Calculated properties

PBEsol run on TiPtAl₂ (space group Fm3̄m) finished: formation energy from the elements = -0.62 eV/atom
r2SCAN run on ZrMo₃N₄ (space group P6̄m2), 6% unlike-species pairs, P3m1 ordering finished: formation energy from the elements = -0.69 eV/atom
PBEsol run on CdSnSb₂ (space group R3m) finished: formation energy from the elements = 0.04 eV/atom
SevenNet-0 (machine-learned potential) run on MoWS₂Se₂ (space group P6̄m2) (remark: doubtful: it includes the strain energy of another functional's geometry) finished: formation energy from the elements = -0.77 eV/atom
r2SCAN run on HfTiCN (space group R3m) (remark: doubtful: it includes the strain energy of another functional's geometry) finished: formation energy from the elements = -1.57 eV/atom
PBEsol run on MnCoC₂O₆ (space group R3̄) finished: formation energy from the elements = -1.29 eV/atom
SevenNet-0 (machine-learned potential) run on Sb₂Ti₂O₇ (space group Fd3̄m) finished: formation energy from the elements = -2.15 eV/atom
PBEsol run on MnFeNi₆ (space group Fm3̄m) finished: formation energy from the elements = -0.09 eV/atom
LDA run on InB₅N₅P (space group P3m1) (remark: doubtful: it includes the strain energy of another functional's geometry) finished: formation energy from the elements = -0.35 eV/atom
PBEsol run on Cr4AlS8 (space group F-43m) finished: formation energy from the elements = -0.83 eV/atom
PBE run on Fe₆PtNi₅ (space group P4/mmm) finished: formation energy from the elements = -0.07 eV/atom
PBE run on NiCuIn (space group P3m1) finished: formation energy from the elements = 0.04 eV/atom
PBE run on cubic ZrO2 (space group Fm-3m) finished: formation energy from the elements = -3.38 eV/atom; vs experimental value: ZrO2 (phase not stated): formation enthalpy = -1086 kJ/mol (298 K)
PBEsol run on CsCuI3 (space group P63/mmc) finished: formation energy from the elements = -0.84 eV/atom
revTPSS run on CrNbCN (space group R3m) (remark: doubtful: it includes the strain energy of another functional's geometry) finished: formation energy from the elements = -0.56 eV/atom
SevenNet-0 (machine-learned potential) run on calcite-type NaNO₃ finished: formation energy from the elements = -1.00 eV/atom; vs experimental value: formation enthalpy = -466.5 kJ/mol (298 K)